Computed values

Within r2SCAN, PdBr2 [Pnnm] is found to have a bulk modulus of 13 GPa.
CaGa2Si2As4 [R-3m] was studied in r2SCAN+rVV10, where its volume equals 22.7 Å³ per atom.